DFT results

- AgNbBr₃Cl₃ (C2): r2SCAN+rVV10 average volume per atom 28.6 Å3/atom
- PdSeS (P2₁3): linear response in PBEsol λ_e-ph 0.99
- Lu₃GaZr₂F₂₀ (Pmn2₁): r2SCAN electronic dielectric constant 2.07, lowest zone-center optical phonon frequency 25 cm^-1, max. Gamma-point phonon frequency (incl. LO/TO splitting) 637 cm^-1
- YBe₂Si₂ (P3̄m1): r2SCAN D_calc 3.25 g/cc, energy relative to competing phases 260 meV atom⁻¹, atomisation energy per atom 4.42 eV/atom, D(E_F) 0.37 per eV per atom